## Y₆RuO₁₂ (space group R3̄)
r²SCAN results
valence band edge splitting ΔE_v between spin channels: 0.35 eV
CBM offset between the two spin channels: 0.74 eV

## SrCaO₂ (space group P4/mmm)
r2SCAN shifted to the HSE06 gap results
direct-transition absorption onset at α = 1 × 10⁴ cm⁻¹: 5.01 eV
calculated blueshift of the absorption onset from the bandgap: 0.07 eV
direct-transition absorption onset at α = 10 × 10⁴ cm⁻¹: 5.56 eV
α_dir(589 nm): 0.00 per μm
ideal solar cell efficiency for a 0.5 μm thick absorber with direct absorption only: 0.0 %

## Ba₄GaNb₃O₁₂ (space group Im3̄m)
r²SCAN results
μ_0M_s: 0.086 T
spin polarization at the Fermi level: 90 %

## Pd₂GeSb (space group Pmc2₁)
r²SCAN results
calculated electronic band gap: 0.00 eV